Task: estimate the r2SCAN+rVV10 with HSE06 band edges result for $\mathrm{V_{H}}$ in C$_6$H$_5$Cu$_2$N$_5$ [P2$_1$/c] (Wyckoff 4e, x = 0.15, y = 0.18, z = 0.44, equilibrated with the competing phases the compound would decompose into).
Answer: formation energy with Fermi level at valence band top (charge +1) 0.22 eV and formation energy with Fermi level at valence band top (charge -1) 3.01 eV

Task: estimate the r2SCAN with HSE06 band edges result for Co on Mg's site in Ba3MgNb2O9 [P-3m1] (in the growth that favours it most) (remark: further charges may be stable).
Answer: formation energy with Fermi level at valence band top (charge 0) -0.01 eV

Task: estimate the r2SCAN with HSE06 band edges result for $\mathrm{Cu_{i}}$ in Cu$_2$MgO$_4$ [I4$_1$/a] (reservoirs: phases into which the host would decompose).
Answer: formation energy with Fermi level at valence band top (charge +2) 0.01 eV

Task: estimate the r2SCAN with HSE06 band edges result for Fe on Ga's site in Sr2GaSbO6 [I4/m] (in the growth that favours it most).
Answer: formation energy with Fermi level at valence band top (charge +2) -2.07 eV, formation energy with Fermi level at valence band top (charge +1) -1.11 eV and formation energy with Fermi level at valence band top (charge 0) 0.04 eV

Task: estimate the r2SCAN with HSE06 band edges result for Pb on Li's site in Li8PbO6 [R-3] (site 6c at 0 0 0.35, in the growth that favours it most) (remark: further charges may be stable).
Answer: formation energy with Fermi level at valence band top (charge +1) -0.18 eV

Task: estimate the r2SCAN with HSE06 band edges result for a vanadium-for-Na substitution in Na$_2$BeB$_2$O$_5$ [C2/c] (in the growth limit that most favours this defect).
Answer: formation energy with Fermi level at valence band top (charge +3) -5.42 eV, formation energy with Fermi level at valence band top (charge +2) -4.96 eV, formation energy with Fermi level at valence band top (charge +1) -2.42 eV, formation energy with Fermi level at valence band top (charge 0) 3.50 eV, formation energy with Fermi level at valence band top (charge -1) 9.89 eV and formation energy with Fermi level at valence band top (charge -2) 15.74 eV

Q: What does r2SCAN with HSE06 band edges give for $\mathrm{Ce_{Mg}}$ in MgCN$_2$ [R$\bar{3}$m] (in the growth limit that most favours this defect)?
A: The formation energy with Fermi level at valence band top (charge 0) is 2.94 eV.

Q: What does r2SCAN with HSE06 band edges give for $\mathrm{La_{Ba}}$ in Ba$_2$ZnO$_3$ [C2/c] (8f site at (0.24, 0.1, 0.93), most favorable growth conditions for the defect)?
A: The formation energy with Fermi level at valence band top (charge +1) is -2.18 eV.

Q: What does r2SCAN with HSE06 band edges give for $\mathrm{Eu_{Zn}}$ in sphalerite (ZnS) (in the growth limit that most favours this defect)?
A: The formation energy with Fermi level at valence band top (charge 0) is 1.80 eV.

Q: What does r2SCAN with HSE06 band edges give for $\mathrm{Pb_{Bi}}$ in BiGaTeO$_6$ [P312] (in the growth limit that most favours this defect)?
A: The formation energy with Fermi level at valence band top (charge +1) is 0.06 eV.

Task: estimate the r2SCAN with HSE06 band edges result for Sn on Hf's site in monoclinic HfO2 [P21/c] (in the growth that favours it most) (remark: further charges may be stable).
Answer: formation energy with Fermi level at valence band top (charge 0) 0.54 eV, formation energy with Fermi level at valence band top (charge -1) 5.23 eV and formation energy with Fermi level at valence band top (charge -2) 9.51 eV

Q: What does r2SCAN with HSE06 band edges give for $\mathrm{F_{O}}$ in B-Nb$_2$O$_5$ (8f site at (0.11, 0.45, 0.97), most favorable growth conditions for the defect) (remark: further charges may be stable)?
A: The formation energy with Fermi level at valence band top (charge +1) is -3.27 eV and the formation energy with Fermi level at valence band top (charge 0) is 0.39 eV.

Q: What does r2SCAN with HSE06 band edges give for Nb on W's site in BaW2TeO9 [P21] (site 2a at 0.28 0.52 0.26, in the growth that favours it most)?
A: The formation energy with Fermi level at valence band top (charge 0) is 2.00 eV and the formation energy with Fermi level at valence band top (charge -1) is 3.20 eV.

Q: What does r2SCAN with HSE06 band edges give for $\mathrm{N_{O}}$ in Ba$_2$Bi$_2$O$_5$ [P2$_1$/c] (Wyckoff position 2a at (0, 0, 0), chemical potentials most favourable to the defect) (remark: further charges may be stable)?
A: The formation energy with Fermi level at valence band top (charge +3) is -0.72 eV and the formation energy with Fermi level at valence band top (charge +2) is 0.98 eV.

Task: estimate the r2SCAN with HSE06 band edges result for Ir on Ga's site in beta-Ga2O3 [C2/m] (site 4i at 0.34 0 0.19, in the growth that favours it most) (remark: further charges may be stable).
Answer: formation energy with Fermi level at valence band top (charge +1) -1.64 eV and formation energy with Fermi level at valence band top (charge 0) 0.85 eV

Q: What does r2SCAN+rVV10 with HSE06 band edges give for Sm incorporated on the Ge sublattice in layered monoclinic GeS₂ (crystallographic site 4e at (0.17, 0.69, 0.78), synthesis conditions most favoring the defect)?
A: The formation energy with Fermi level at valence band top (charge +3) is 0.50 eV.

Task: estimate the r2SCAN with HSE06 band edges result for $\mathrm{Cl_{O}}$ in RbTmO$_2$ [R$\bar{3}$m] (in the growth limit that most favours this defect) (remark: further charges may be stable).
Answer: formation energy with Fermi level at valence band top (charge +1) -0.73 eV

Q: What does r2SCAN with HSE06 band edges give for $\mathrm{Bi_{Sc}}$ in Bi$_3$ScO$_6$ [R$\bar{3}$] (Wyckoff position 3a at (0, 0, 0), chemical potentials most favourable to the defect) (remark: further charges may be stable)?
A: The formation energy with Fermi level at valence band top (charge +1) is -0.21 eV and the formation energy with Fermi level at valence band top (charge 0) is 0.90 eV.

Task: estimate the r2SCAN with HSE06 band edges result for Al on In's site in In2(CN2)3 [R-3c] (in equilibrium with the phases into which the crystal would decompose).
Answer: formation energy with Fermi level at valence band top (charge 0) 0.69 eV

Task: estimate the r2SCAN with HSE06 band edges result for $\mathrm{W_{Nb}}$ in InNbO$_4$ [C2/m] (in the growth limit that most favours this defect) (remark: further charges may be stable).
Answer: formation energy with Fermi level at valence band top (charge +1) -3.28 eV and formation energy with Fermi level at valence band top (charge 0) 0.82 eV

Task: estimate the r2SCAN with HSE06 band edges result for Co on Sb's site in Ba2BiSbO6 [C2/m] (in the growth that favours it most) (remark: further charges may be stable).
Answer: formation energy with Fermi level at valence band top (charge 0) 1.04 eV and formation energy with Fermi level at valence band top (charge -1) 1.84 eV

Q: What does r2SCAN with HSE06 band edges give for Sb on Ge's site in Ba2ZnGe2O7 [P-421m] (in the growth that favours it most)?
A: The formation energy with Fermi level at valence band top (charge +1) is -1.69 eV, the formation energy with Fermi level at valence band top (charge 0) is 1.46 eV and the formation energy with Fermi level at valence band top (charge -1) is 5.02 eV.

Task: estimate the r2SCAN with HSE06 band edges result for $\mathrm{Sb_{Sc}}$ in double perovskite Ba$_2$ScSbO$_6$ (in the growth limit that most favours this defect) (remark: further charges may be stable).
Answer: formation energy with Fermi level at valence band top (charge 0) 0.97 eV

Task: estimate the r2SCAN with HSE06 band edges result for $\mathrm{Pt_{Zn}}$ in double perovskite La$_2$ZnPtO$_6$ (in the growth limit that most favours this defect) (remark: further charges may be stable).
Answer: formation energy with Fermi level at valence band top (charge +1) 0.04 eV

Q: What does r2SCAN with HSE06 band edges give for $\mathrm{Nb_{Zr}}$ in Sr$_2$Zr$_3$O$_8$ [C2/m] (Wyckoff site 4h, x = 0, y = 0.26, z = 0.5, growth conditions giving the lowest defect formation energy) (remark: further charges may be stable)?
A: The formation energy with Fermi level at valence band top (charge +1) is -3.87 eV, the formation energy with Fermi level at valence band top (charge 0) is 0.50 eV and the formation energy with Fermi level at valence band top (charge -1) is 5.38 eV.

Q: What does r2SCAN with HSE06 band edges give for Al on Hf's site in Sr7Hf(BO3)6 [R-3] (in the growth that favours it most) (remark: further charges may be stable)?
A: The formation energy with Fermi level at valence band top (charge 0) is 0.74 eV and the formation energy with Fermi level at valence band top (charge -1) is 2.44 eV.

Q: What does r2SCAN with HSE06 band edges give for $\mathrm{La_{Ba}}$ in Ba$_2$CaF$_6$ [Immm] (in the growth limit that most favours this defect) (remark: further charges may be stable)?
A: The formation energy with Fermi level at valence band top (charge +1) is -7.09 eV, the formation energy with Fermi level at valence band top (charge -2) is 17.06 eV and the formation energy with Fermi level at valence band top (charge -3) is 25.70 eV.

Q: What does r2SCAN+rVV10 with HSE06 band edges give for $\mathrm{S_{O}}$ in Ba$_3$Sb$_2$O [Pbam] (in the growth limit that most favours this defect)?
A: The formation energy with Fermi level at valence band top (charge 0) is 0.30 eV.

Q: What does r2SCAN with HSE06 band edges give for Si on V's site in tetragonal LaVO4 [I41/amd] (in the growth that favours it most) (remark: further charges may be stable)?
A: The formation energy with Fermi level at valence band top (charge 0) is 1.58 eV and the formation energy with Fermi level at valence band top (charge -1) is 3.17 eV.

Task: estimate the r2SCAN with HSE06 band edges result for $\mathrm{Nb_{Th}}$ in ThOSe [P4/nmm] (in the growth limit that most favours this defect).
Answer: formation energy with Fermi level at valence band top (charge +1) 1.74 eV, formation energy with Fermi level at valence band top (charge 0) 2.24 eV, formation energy with Fermi level at valence band top (charge -1) 3.57 eV and formation energy with Fermi level at valence band top (charge -2) 5.77 eV

Task: estimate the r2SCAN with HSE06 band edges result for Gd on Th's site in Th2O(PO4)2 [Cmce] (in the growth that favours it most).
Answer: formation energy with Fermi level at valence band top (charge 0) 2.35 eV and formation energy with Fermi level at valence band top (charge -1) 3.77 eV

Q: What does r2SCAN with HSE06 band edges give for $\mathrm{Mg_{In}}$ in InGa$_7$O$_{12}$ [P$\bar{1}$] (in the growth limit that most favours this defect) (remark: further charges may be stable)?
A: The formation energy with Fermi level at valence band top (charge 0) is 1.73 eV.